Calculated properties

crystal, space group, method, mean Hf–neighbor distance (13 nearest neighbors) [Å]
Hf2TiIr2PdZnIn2, Amm2, DFT (r2SCAN), 3.000
HfTi2Ru2NiGa2Al, Amm2, DFT (r2SCAN), 2.890